{"compound": "In2GaAlSb4", "space_group": "I-42m", "method": "GGA-PBEsol", "frequency of the lowest Γ-point optical mode (negative values denote imaginary frequencies) [cm⁻¹]": 44.49, "lattice thermal conductivity at 300 K, averaged over x, y and z [W/(m K)]": 11.42, "lattice thermal conductivity κ⊥ (normal to c) at 300 K [W/(m K)]": 11.98, "lattice thermal conductivity in the c direction at 300 K [W/(m K)]": 10.31, "mean κ_lat of the monoisotopic crystal at T = 300 K [W/(m K)]": 11.49}
{"compound": "VPdNi2Ge2", "space_group": "P4mm", "system": "at 10 GPa", "method": "HISS", "V/N [Å3/atom]": 12.5}
{"compound": "At2I", "space_group": "C2", "method": "DFT-LDA", "calculated lowest direct band-gap energy E_dir [eV]": 0.969}
{"compound": "NbCuZn2", "space_group": "P4/mmm", "method": "DFT-LDA", "V/N [Å3/atom]": 13.4}
{"compound": "La4Te2Se2H3F", "space_group": "Cm", "method": "DFT-LDA", "reciprocal of the direction-averaged inverse hole effective mass [m₀]": 2.865}
{"compound": "Cs2AgI", "space_group": "R3m", "method": "GGA-PBEsol", "elastic stiffness coefficient c13 [GPa]": 6.01, "elastic stiffness coefficient c33 [GPa]": 15.10, "elastic stiffness coefficient c44 [GPa]": 5.65, "VRH Poisson's ratio": 0.322, "polycrystalline longitudinal sound velocity [km s⁻¹]": 1.763, "transverse wave speed cT in a polycrystalline solid [km s⁻¹]": 0.904}
{"compound": "BeMg3SeTe2S", "space_group": "Cm", "method": "r²SCAN", "direction-averaged optical dielectric constant": 5.032, "n∞ (orientational average)": 2.243}
{"compound": "AuAlSnS4", "space_group": "I-4", "method": "HISS", "frequency of the lowest Γ-point optical mode (negative values denote imaginary frequencies) [cm⁻¹]": 25.50}
{"compound": "AlB3P2As2", "space_group": "P3m1", "system": "+1% biaxial strain in the (0001) plane", "method": "HSE", "remark": "without LO-TO splitting", "ω_max(Γ) [cm⁻¹]": 769}
{"compound": "SrPdSi3", "space_group": "I4mm", "method": "GGA-PBEsol", "electrical resistivity at 300 K [μΩ·cm]": 18.8}
{"compound": "Mg3CdSe4", "space_group": "P-4m2", "method": "PBEsol+SOC", "calculated band gap [eV]": 1.75}
{"compound": "Zn5Se3Te2", "space_group": "C2/m", "method": "HSEsol", "calculated band gap [eV]": 0.00}